DFT results

With G0W0@r2SCAN, we obtain for Ruddlesden-Popper Sr2TiO4 (space group I4/mmm) an offset of the lowest direct bandgap above the fundamental bandgap in one-shot GW before excitonic corrections of 0.29 eV.

Calculations on the (0001) surface of ScHf2Ge4VSe12 (space group P312) with r2SCAN+rVV10 yield an E_surf of 0.2 J/m2.

Calculations on the (13-3) surface of Ni2PtSi6 (space group C2/c) (no spin) with r2SCAN meta-GGA yield an E_surf of 1.1 J/m2.

Calculations on NaGd15Ti15PO48 (space group P1) with r2SCAN+U yield a bulk modulus K of 171 GPa.

With r2SCAN+rVV10, we obtain for LaYCdSe4 (space group Imma) a mean atomic volume of 30 Å³/atom.

With r2SCAN meta-GGA, we obtain for GdBi3O6 (space group P-4) a density of 8.13 g cm⁻³, an E_hull (compound itself excluded from the hull) of 85 meV atom⁻¹ and a cohesive energy of the solid of 4.63 eV per atom.

With HSE06 hybrid DFT, we obtain for Mo8ReS15 (space group Cm) a computed energy band gap of 0.9 eV.

Calculations on gurimite (barium orthovanadate) with r2SCAN, of the electrons alone, at long wavelengths yield a n_max − n_min of 0.011 and a refr. index of 1.918.

Calculations on trititanium tetranitride (space group P-3m1) with r2SCAN meta-GGA yield a mean atomic volume of 10 Å³/atom.

With r2SCAN meta-GGA, we obtain for CsScGaThTe2 (space group P3m1) a density of 5.90 g cm⁻³, a cohesive energy of the solid of 4.04 eV per atom and a DOS at the Fermi level of 0.112 per eV per atom.

Calculations on PaFe2Ga2C (space group P4/mmm) with r2SCAN meta-GGA yield a computed energy band gap of 0.0 eV.

With r2SCAN meta-GGA, we obtain for SrCu2Al3 (space group P6/mmm) a net spin moment of 0.0 μ_B/atom.